Simulation summary

formula  symmetry  system  functional  result
Cd2AsCl  P3m1, #156  -2.4% equibiaxial strain in (0001)  PET-OMAD-S+D3(BJ) (machine-learned potential)  energy relative to the unstrained cell 9.633 meV/atom; mean in-plane stress, positive in tension -2.429 GPa
CdZnS2  P-4m2, #115  -0.5% equibiaxial strain in (110)  SevenNet-l3i5 (machine-learned potential)  energy relative to the unstrained cell 0.210 meV/atom; mean in-plane stress, positive in tension -0.294 GPa
Al3P2As  Imm2, #44  -2.25% strain applied along the [001] axis  PET-OMat-S (machine-learned potential)  energy relative to the unstrained cell 2.618 meV/atom; uniaxial stress, positive in tension -1.682 GPa
PbSnI6  -  two-dimensional structure, biaxially strained in plane by +4.8%  SevenNet-0 (machine-learned potential)  energy relative to the unstrained cell 10.38 meV/atom; mean in-plane stress, positive in tension 0.472 N/m
rutile-type zirconium(IV) oxide  P4_2/mnm, #136  +3.6% equibiaxial strain in (001)  PET-MAD-S 1.6 (machine-learned potential)  energy relative to the unstrained cell 31.86 meV/atom; mean in-plane stress, positive in tension 10.57 GPa
carbon  Fd-3m, #227  +1.5% strain applied along the [001] axis  DFT-PBEsol  energy relative to the unstrained cell 3.927 meV/atom; uniaxial stress, positive in tension 15.38 GPa
BiRuO3  R3c  +1.6% biaxial strain in the (0001) plane, other dimensions held  MACE-MPA-0 (machine-learned potential)  energy relative to the unstrained cell 6.936 meV/atom; mean in-plane stress, positive in tension 5.192 GPa
KLiTa2O6  C2, #5  +2% equibiaxial strain in (010)  SevenNet-0 (machine-learned potential)  energy relative to the unstrained cell 4.329 meV/atom; mean in-plane stress, positive in tension 2.351 GPa